Crystal & Case & Functional & Remark & log10 of the reverse rate constant in s⁻¹ at 250 °C & log10 of the fraction of impinging molecules that react at 250 °C \\
\hline
bare Mo(110) & reaction InCp → In* + C5H5* (InCp = (cyclopentadienyl)indium), 1.12 nm² cell, gas at 10 Pa & transition-state theory on r2SCAN+rVV10 & this method missed its lab check on sticking probabilities; a higher saddle may lie on the way & 0.0 & 0.0 \\
HfO2 (amorphous, bare surface) & reaction Hf(NEtMe)4 → Hf(NEtMe)3* + NEtMe* (Hf(NEtMe)4 = tetrakis(ethylmethylamido)hafnium), 10 Pa gas pressure, 1.19 nm² cell & transition-state theory on rev-vdW-DF2//r2SCAN+rVV10 & this method missed its lab check on sticking probabilities; crowded by its periodic images; one patch of a glass that a learned potential made & 1.5 & 0.0 \\